Relaxed structures from a DFT study of C2H6 adsorbed on aminated monoclinic HfO2(001), with 3.8 bridging NH2 and 3.8 bridging OH per nm²

They can include metastable forms and reference structures, such as a clean host or a free molecule. Learned potentials proposed many of the starting structures, and made any amorphous part.

A slab (C2H30Hf32N8O64), relaxed in r2SCAN+rVV10 with the first 40 atoms held:
136
Lattice="10.179 0 0 0 10.3684 0 0 0 33" pbc="T T F"
H 4.284 1.05 5.001
H 9.373 1.047 5
H 4.287 6.232 5
H 9.374 6.232 5.001
H 3.098 2.048 5.49
H 8.188 2.046 5.488
H 3.101 7.231 5.486
H 8.187 7.23 5.488
N 3.767 1.36 5.815
N 8.857 1.359 5.814
N 3.769 6.543 5.813
N 8.856 6.543 5.814
O 4.429 3.962 6.258
O 9.518 3.962 6.258
O 4.428 9.146 6.258
O 9.518 9.146 6.258
H 0.518 0.019 6.366
H 5.608 0.019 6.365
H 0.519 5.203 6.365
H 5.607 5.203 6.369
O 1.145 0.739 6.639
O 6.234 0.739 6.64
O 1.146 5.925 6.638
O 6.234 5.923 6.642
Hf 2.993 4.974 7.156
Hf 8.082 4.974 7.157
Hf 2.992 10.159 7.157
Hf 8.082 10.158 7.157
Hf 5.071 2.413 7.383
Hf 10.161 2.412 7.382
Hf 5.071 7.597 7.383
Hf 10.16 7.596 7.383
O 1.775 3.385 7.637
O 6.864 3.384 7.637
O 1.775 8.568 7.637
O 6.864 8.569 7.637
O 3.574 1.24 8.471
O 8.664 1.239 8.471
O 3.574 6.424 8.47
O 8.663 6.423 8.471
O 4.039 3.897 8.774
O 9.128 3.897 8.775
O 4.038 9.082 8.774
O 9.128 9.081 8.774
O 0.783 1.689 9.327
O 5.872 1.69 9.328
O 0.782 6.873 9.327
O 5.872 6.874 9.328
Hf 2.464 2.776 9.657
Hf 7.553 2.776 9.658
Hf 2.464 7.96 9.656
Hf 7.553 7.96 9.657
Hf 4.698 0.223 10.11
Hf 9.787 0.223 10.11
Hf 4.699 5.407 10.11
Hf 9.787 5.407 10.11
O 1.319 4.299 10.369
O 6.41 4.299 10.371
O 1.319 9.483 10.37
O 6.409 9.483 10.37
O 3.128 1.333 11.047
O 8.217 1.334 11.047
O 3.129 6.517 11.045
O 8.217 6.518 11.047
O 3.625 3.84 11.331
O 8.714 3.84 11.334
O 3.624 9.024 11.331
O 8.714 9.024 11.331
O 0.34 0.871 12.014
O 5.431 0.871 12.013
O 0.341 6.055 12.014
O 5.431 6.055 12.015
Hf 2.056 4.949 12.268
Hf 7.147 4.951 12.272
Hf 2.056 10.134 12.268
Hf 7.147 10.135 12.269
Hf 4.289 2.403 12.721
Hf 9.377 2.403 12.723
Hf 4.287 7.586 12.72
Hf 9.377 7.587 12.721
O 0.894 3.465 13.033
O 5.984 3.468 13.036
O 0.892 8.653 13.035
O 5.98 8.655 13.035
O 2.711 1.278 13.611
O 7.799 1.28 13.613
O 2.708 6.461 13.609
O 7.8 6.464 13.613
O 3.189 3.939 13.9
O 8.28 3.945 13.909
O 3.187 9.125 13.901
O 8.277 9.126 13.9
O 4.964 1.816 14.754
O 10.053 1.816 14.754
O 4.958 7.003 14.75
O 10.051 7.003 14.754
Hf 1.681 2.756 14.985
Hf 6.769 2.759 14.989
Hf 1.68 7.942 14.983
Hf 6.764 7.944 14.985
Hf 3.752 0.213 15.228
Hf 8.84 0.213 15.227
Hf 3.754 5.395 15.224
Hf 8.838 5.404 15.237
O 0.525 4.45 15.681
O 5.612 4.449 15.692
O 0.524 9.635 15.692
O 5.613 9.637 15.697
H 1.146 5.165 15.98
H 6.234 5.173 15.98
H 1.145 10.352 15.988
H 6.235 10.355 15.991
O 2.316 1.224 16.139
O 7.407 1.226 16.141
O 2.32 6.408 16.135
O 7.378 6.402 16.131
N 2.981 3.823 16.558
N 8.073 3.825 16.566
N 2.98 9.004 16.558
N 8.073 9.002 16.555
H 3.643 3.129 16.884
H 8.734 3.127 16.885
H 3.644 8.31 16.88
H 8.745 8.315 16.876
H 2.459 4.132 17.37
H 7.545 4.117 17.38
H 2.459 9.308 17.372
H 7.555 9.303 17.372
H 0.358 6.788 17.629
H 8.915 6.307 18.18
H 0.347 4.385 18.405
C 9.949 6.471 18.496
C 0.376 5.218 19.111
H 9.945 7.306 19.201
H 1.418 5.382 19.395
H 10.013 4.91 20.007

A slab (C2H30Hf32N8O64), relaxed in r2SCAN+rVV10 with the first 40 atoms held:
136
Lattice="10.179 0 0 0 10.3684 0 0 0 33" pbc="T T F"
H 4.284 1.05 5.001
H 9.373 1.047 5
H 4.287 6.232 5
H 9.374 6.232 5.001
H 3.098 2.048 5.49
H 8.188 2.046 5.488
H 3.101 7.231 5.486
H 8.187 7.23 5.488
N 3.767 1.36 5.815
N 8.857 1.359 5.814
N 3.769 6.543 5.813
N 8.856 6.543 5.814
O 4.429 3.962 6.258
O 9.518 3.962 6.258
O 4.428 9.146 6.258
O 9.518 9.146 6.258
H 0.518 0.019 6.366
H 5.608 0.019 6.365
H 0.519 5.203 6.365
H 5.607 5.203 6.369
O 1.145 0.739 6.639
O 6.234 0.739 6.64
O 1.146 5.925 6.638
O 6.234 5.923 6.642
Hf 2.993 4.974 7.156
Hf 8.082 4.974 7.157
Hf 2.992 10.159 7.157
Hf 8.082 10.158 7.157
Hf 5.071 2.413 7.383
Hf 10.161 2.412 7.382
Hf 5.071 7.597 7.383
Hf 10.16 7.596 7.383
O 1.775 3.385 7.637
O 6.864 3.384 7.637
O 1.775 8.568 7.637
O 6.864 8.569 7.637
O 3.574 1.24 8.471
O 8.664 1.239 8.471
O 3.574 6.424 8.47
O 8.663 6.423 8.471
O 4.038 3.897 8.774
O 9.128 3.897 8.774
O 4.038 9.082 8.775
O 9.127 9.081 8.775
O 0.782 1.69 9.328
O 5.872 1.689 9.328
O 0.782 6.873 9.328
O 5.871 6.874 9.328
Hf 2.464 2.776 9.657
Hf 7.553 2.776 9.657
Hf 2.464 7.96 9.657
Hf 7.553 7.96 9.658
Hf 4.698 0.223 10.111
Hf 9.787 0.223 10.111
Hf 4.697 5.407 10.11
Hf 9.787 5.407 10.11
O 1.319 4.298 10.37
O 6.409 4.299 10.37
O 1.321 9.485 10.367
O 6.409 9.483 10.372
O 3.128 1.333 11.047
O 8.217 1.333 11.047
O 3.127 6.517 11.046
O 8.217 6.518 11.047
O 3.624 3.84 11.331
O 8.714 3.839 11.331
O 3.626 9.023 11.331
O 8.714 9.024 11.333
O 0.339 0.869 12.017
O 5.43 0.87 12.015
O 0.338 6.051 12.015
O 5.431 6.055 12.013
Hf 2.056 4.949 12.269
Hf 7.146 4.949 12.269
Hf 2.056 10.132 12.268
Hf 7.148 10.135 12.272
Hf 4.285 2.401 12.721
Hf 9.377 2.403 12.723
Hf 4.29 7.587 12.721
Hf 9.377 7.586 12.722
O 0.892 3.467 13.038
O 5.979 3.469 13.035
O 0.898 8.643 13.025
O 5.984 8.653 13.037
O 2.706 1.277 13.611
O 7.801 1.279 13.614
O 2.712 6.461 13.61
O 7.798 6.463 13.613
O 3.186 3.94 13.902
O 8.276 3.941 13.9
O 3.189 9.123 13.9
O 8.28 9.127 13.908
O 4.957 1.818 14.752
O 10.048 1.823 14.763
O 4.964 7.001 14.754
O 10.053 6.999 14.751
Hf 1.679 2.758 14.989
Hf 6.764 2.759 14.984
Hf 1.682 7.936 14.981
Hf 6.77 7.944 14.99
Hf 3.752 0.21 15.226
Hf 8.838 0.218 15.237
Hf 3.753 5.396 15.226
Hf 8.84 5.398 15.226
O 0.525 4.454 15.695
O 5.614 4.453 15.695
O 0.529 9.633 15.663
O 5.611 9.634 15.694
H 1.148 5.173 15.988
H 6.237 5.17 15.991
H 1.151 10.351 15.954
H 6.233 10.357 15.984
O 2.314 1.222 16.137
O 7.381 1.22 16.134
O 2.317 6.405 16.138
O 7.408 6.41 16.141
N 2.986 3.821 16.558
N 8.07 3.818 16.551
N 2.977 9.005 16.558
N 8.075 9.01 16.565
H 3.651 3.126 16.877
H 8.741 3.125 16.862
H 3.639 8.311 16.885
H 8.74 8.318 16.888
H 2.469 4.124 17.374
H 7.56 4.116 17.375
H 2.451 9.31 17.368
H 7.554 9.314 17.38
H 0.416 0.794 17.856
H 8.936 1.322 18.204
H 0.351 3.299 18.175
C 9.949 1.249 18.61
C 0.315 2.61 19.022
H 1.33 2.522 19.415
H 9.907 0.56 19.457
H 9.876 3.072 19.794

A slab (C2H30Hf32N8O64), relaxed in r2SCAN+rVV10 with the first 40 atoms held:
136
Lattice="10.179 0 0 0 10.3684 0 0 0 33" pbc="T T F"
H 4.284 1.05 5.001
H 9.373 1.047 5
H 4.287 6.232 5
H 9.374 6.232 5.001
H 3.098 2.048 5.49
H 8.188 2.046 5.488
H 3.101 7.231 5.486
H 8.187 7.23 5.488
N 3.767 1.36 5.815
N 8.857 1.359 5.814
N 3.769 6.543 5.813
N 8.856 6.543 5.814
O 4.429 3.962 6.258
O 9.518 3.962 6.258
O 4.428 9.146 6.258
O 9.518 9.146 6.258
H 0.518 0.019 6.366
H 5.608 0.019 6.365
H 0.519 5.203 6.365
H 5.607 5.203 6.369
O 1.145 0.739 6.639
O 6.234 0.739 6.64
O 1.146 5.925 6.638
O 6.234 5.923 6.642
Hf 2.993 4.974 7.156
Hf 8.082 4.974 7.157
Hf 2.992 10.159 7.157
Hf 8.082 10.158 7.157
Hf 5.071 2.413 7.383
Hf 10.161 2.412 7.382
Hf 5.071 7.597 7.383
Hf 10.16 7.596 7.383
O 1.775 3.385 7.637
O 6.864 3.384 7.637
O 1.775 8.568 7.637
O 6.864 8.569 7.637
O 3.574 1.24 8.471
O 8.664 1.239 8.471
O 3.574 6.424 8.47
O 8.663 6.423 8.471
O 4.038 3.897 8.774
O 9.128 3.897 8.774
O 4.038 9.082 8.774
O 9.127 9.081 8.775
O 0.782 1.69 9.328
O 5.872 1.689 9.328
O 0.782 6.873 9.328
O 5.872 6.874 9.328
Hf 2.464 2.776 9.657
Hf 7.554 2.776 9.657
Hf 2.464 7.96 9.657
Hf 7.553 7.96 9.658
Hf 4.699 0.223 10.111
Hf 9.787 0.223 10.111
Hf 4.697 5.407 10.11
Hf 9.787 5.407 10.11
O 1.319 4.298 10.37
O 6.409 4.299 10.37
O 1.321 9.485 10.367
O 6.41 9.483 10.372
O 3.128 1.333 11.047
O 8.217 1.333 11.047
O 3.128 6.517 11.046
O 8.217 6.518 11.047
O 3.624 3.84 11.331
O 8.714 3.839 11.331
O 3.626 9.024 11.331
O 8.714 9.024 11.333
O 0.339 0.869 12.016
O 5.43 0.87 12.015
O 0.338 6.052 12.015
O 5.431 6.055 12.013
Hf 2.056 4.949 12.269
Hf 7.146 4.95 12.269
Hf 2.056 10.132 12.268
Hf 7.148 10.135 12.272
Hf 4.285 2.401 12.721
Hf 9.377 2.403 12.723
Hf 4.29 7.587 12.721
Hf 9.377 7.587 12.722
O 0.892 3.467 13.037
O 5.979 3.469 13.034
O 0.898 8.643 13.025
O 5.984 8.652 13.037
O 2.707 1.277 13.611
O 7.801 1.279 13.614
O 2.713 6.461 13.61
O 7.798 6.463 13.612
O 3.187 3.94 13.901
O 8.276 3.941 13.899
O 3.189 9.123 13.9
O 8.28 9.127 13.908
O 4.957 1.819 14.752
O 10.048 1.823 14.762
O 4.965 7.001 14.754
O 10.054 6.999 14.751
Hf 1.679 2.758 14.989
Hf 6.764 2.759 14.984
Hf 1.682 7.936 14.981
Hf 6.77 7.944 14.99
Hf 3.752 0.21 15.226
Hf 8.839 0.219 15.237
Hf 3.754 5.396 15.226
Hf 8.841 5.398 15.226
O 0.525 4.454 15.695
O 5.615 4.453 15.695
O 0.529 9.633 15.664
O 5.612 9.634 15.694
H 1.149 5.172 15.987
H 6.237 5.169 15.991
H 1.153 10.35 15.955
H 6.234 10.357 15.984
O 2.314 1.222 16.138
O 7.381 1.221 16.134
O 2.317 6.405 16.138
O 7.409 6.41 16.141
N 2.986 3.82 16.557
N 8.072 3.817 16.55
N 2.978 9.005 16.558
N 8.075 9.01 16.566
H 3.651 3.125 16.876
H 8.742 3.123 16.856
H 3.64 8.312 16.885
H 8.741 8.317 16.887
H 2.469 4.122 17.374
H 7.563 4.113 17.375
H 2.452 9.31 17.368
H 7.556 9.314 17.381
H 0.297 0.881 17.757
H 0.318 3.36 18.246
H 8.875 1.406 18.316
C 9.923 1.293 18.605
C 0.361 2.614 19.044
H 1.412 2.485 19.313
H 9.961 0.547 19.403
H 10.021 3.03 19.91
